DFT results

Mo3Fe3Al2C2 (P-4m2), at 4 GPa
functional: MACE-MPA-0 (machine-learned potential)
mean atomic volume: 12.1 Å^3/atom